Calculated properties

Crystal, Symmetry, Theory, Computed minimum vertical gap between the valence and conduction bands [eV]
Mg₂MnAl₂N₅, C2, hybrid DFT (HSE06), 2.56